Simulation summary

We ran r²SCAN on asymmetric coincidence boundary in fcc Ir (Σ27, 35.4°, (1 $\bar{4}$ 1)∥($\bar{1}$1 $\bar{4}$ 5)) with an O interstitial (site ranked 1 of 123 by stability with a machine-learned interatomic potential (1 = most stable), 1.06 solute atoms/nm²) (remark: not checked against measurements) and found that its energy change on moving the solute from its most stable site in bulk Ir to this site (negative if bound) is -2.78 eV.